V7O12 (space group P-1) was studied in r2SCAN+U, where its density equals 4.75 g/cm³ and its energy above competing phases equals 26 meV/atom.